| Crystal | Space group | System | Functional | Remark | Result |
|---|---|---|---|---|---|
| orthorhombic IrPb | Cmcm, #63 | - | vdW-DF-cx | - | DOS near EF (about ±0.4 eV) 0.693 states/eV per atom |
| orthorhombic Sr₂Ni₄Mg₃Zn₃ | Cmmm, #65 | - | AM05 | - | DOS near EF (about ±0.4 eV) 0.501 states/eV per atom |
| hexagonal HfZr₅C₆ | P6/mmm, #191 | - | DFT (r2SCAN) | - | DOS near EF (about ±0.4 eV) 0.410 states/eV per atom |
| Au8Ag3 | C2/m | +3% biaxial strain in the (001) plane, other dimensions held | DFT (LDA) | - | DOS near EF (about ±0.4 eV) 0.281 states/eV per atom |
| orthorhombic LaY₂O₄ | Cmcm, #63 | (001) plane strained biaxially by -0.75% | hybrid DFT (HSE06) | doubtful: the average over energy may be far from the value at the Fermi level itself, and can even change the other way | DOS near EF (about ±0.4 eV) 0.125 states/eV per atom |
| monoclinic Zn₃Sn₃Se₅Te | C2/m, #12 | - | SCAN+rVV10 | - | DOS near EF (about ±0.4 eV) 0.234 states/eV per atom |
| monoclinic VMo₂NbO₈ | P2/m, #10 | +1% biaxial strain parallel to (100), zero out-of-plane strain | DFT (r2SCAN) | - | DOS near EF (about ±0.4 eV) 0.596 states/eV per atom; total energy per atom referenced to zero strain 3.236 meV atom⁻¹; mean biaxial stress (tension positive) 5.187 GPa |
| orthorhombic Nb₂MoWPt₂Al₁₀ | Fmm2, #42 | at 2.5 gigapascals | DFT (r2SCAN) | - | DOS near EF (about ±0.4 eV) 0.410 states/eV per atom |
| rhombohedral Ga₄Al₃N₃Sb₄ | R3m, #160 | - | DFT (r2SCAN) | - | DOS near EF (about ±0.4 eV) 0.229 states/eV per atom |
| Fr9Bi2Sb | Immm | -2.25% biaxial strain in the (010) plane | DFT (PBEsol) | - | DOS near EF (about ±0.4 eV) 0.538 states/eV per atom; total energy per atom referenced to zero strain 1.023 meV atom⁻¹; mean biaxial stress (tension positive) -0.142 GPa |
| cubic MoZn₁₂ | Im-3, #204 | - | BLYP | - | DOS near EF (about ±0.4 eV) 0.319 states/eV per atom |
| orthorhombic VPdPt | Fddd, #70 | - | DFT (r2SCAN) | - | DOS near EF (about ±0.4 eV) 0.737 states/eV per atom; energy relative to the ordered Pmmm structure -9.558 meV atom⁻¹ |
| trigonal Mo₂Pt₂Se₅Te₃ | P3m1, #156 | - | OFR2 | doubtful: the average over energy may be far from the value at the Fermi level itself, and can even change the other way | DOS near EF (about ±0.4 eV) 0.565 states/eV per atom |
| monoclinic C₈H₇Cl₄N₂O₂ | P2₁/m, #11 | - | r2SCAN+rVV10 | - | DOS near EF (about ±0.4 eV) 0.054 states/eV per atom |
| CrRh2Ni9 | P4/mmm | - | OFR2 | - | DOS near EF (about ±0.4 eV) 1.545 states/eV per atom; spin polarisation in the vicinity of the Fermi level -14.97 %; largest local spin magnetic moment μ_spin 2.383 Bohr magnetons |
| orthorhombic Ti₃Ni₄Ge₄ | Immm, #71 | (001) plane strained biaxially by +1% | DFT (r2SCAN) | - | DOS near EF (about ±0.4 eV) 0.554 states/eV per atom; total energy per atom referenced to zero strain 2.512 meV atom⁻¹; mean biaxial stress (tension positive) 3.149 GPa |
| orthorhombic Ti₅CrMn₆ | Immm, #71 | under uniaxial strain of +1.5% in the [010] direction | DFT (r2SCAN) | - | DOS near EF (about ±0.4 eV) 0.959 states/eV per atom; total energy per atom referenced to zero strain 2.743 meV atom⁻¹; σ_uniaxial (tensile > 0) 4.647 GPa |
| ZrNiGe | Pnma | +2% uniaxial strain along [010] | OFR2 | - | DOS near EF (about ±0.4 eV) 0.514 states/eV per atom |
| orthorhombic Co₃Al₅ | Cmmm, #65 | - | BEEF-vdW | - | DOS near EF (about ±0.4 eV) 0.517 states/eV per atom |
| monoclinic In₅GaAl₂N₄Sb₄ | Pm, #6 | - | TASK | - | DOS near EF (about ±0.4 eV) 0.174 states/eV per atom |
| rhombohedral Ga₆Se₃S₂ | R-3m, #166 | - | DFT (LDA) | - | DOS near EF (about ±0.4 eV) 0.202 states/eV per atom |
| Fe5PtNi6 | Immm | - | TM | - | DOS near EF (about ±0.4 eV) 0.685 states/eV per atom; spin polarisation in the vicinity of the Fermi level -43.84 %; largest local spin magnetic moment μ_spin 2.801 Bohr magnetons |
| tetragonal Mn₂FeAl₃ | P4/mmm, #123 | (001) plane strained biaxially by +1% | DFT (PBEsol) | - | DOS near EF (about ±0.4 eV) 0.889 states/eV per atom; largest local spin magnetic moment μ_spin 2.075 Bohr magnetons; MAE (positive for easy axis) 0.082 meV atom⁻¹; magnetocrystalline anisotropy energy density (positive for an easy axis) 1.066 MJ/m³; M_orb for the most magnetic atomic species 0.045 Bohr magnetons; mean biaxial stress (tension positive) 2.183 GPa |
| hexagonal LaNiSb | P6₃/mmc, #194 | - | DFT (PBEsol) | - | DOS near EF (about ±0.4 eV) 0.591 states/eV per atom |
| trigonal Ba₃La₆CoCu₂ | P-31m, #162 | P-31m site ordering, fraction of unlike pairs = 67% | hybrid DFT (HSE06) | - | DOS near EF (about ±0.4 eV) 1.305 states/eV per atom |
| trigonal HfSn₄Se₇Te₃ | P3m1, #156 | - | hybrid DFT (HSE06) | - | DOS near EF (about ±0.4 eV) 0.129 states/eV per atom |
| Sr3LaTa2Fe2O12 | P1 | spins ferromagnetic | DFT (PBEsol) | - | DOS near EF (about ±0.4 eV) 0.269 states/eV per atom; spin polarisation in the vicinity of the Fermi level -98.87 %; largest local spin magnetic moment μ_spin 3.711 Bohr magnetons |
| VMo3S7Se | Cm | -3% uniaxial strain along [001], other dimensions held | DFT (r2SCAN) | - | DOS near EF (about ±0.4 eV) 0.301 states/eV per atom |
| monoclinic Au₈InSn₂ | C2/m, #12 | - | DFT (r2SCAN) | - | DOS near EF (about ±0.4 eV) 0.314 states/eV per atom |
| tetragonal TiRuPtZn | I-4m2, #119 | cell parameters taken from TiCoPtZn | HSEsol | - | DOS near EF (about ±0.4 eV) 0.095 states/eV per atom |
| trigonal VP₂O₆F₂ | P-3, #147 | - | rev-vdW-DF2 | - | DOS near EF (about ±0.4 eV) 0.299 states/eV per atom; spin polarisation in the vicinity of the Fermi level 99.19 %; largest local spin magnetic moment μ_spin 1.006 Bohr magnetons |
| monoclinic Ti₂NbSnS₈ | P2/m, #10 | cell parameters taken from Hf₂NbSnS₈ | r2SCAN+D3(BJ) | - | DOS near EF (about ±0.4 eV) 0.355 states/eV per atom |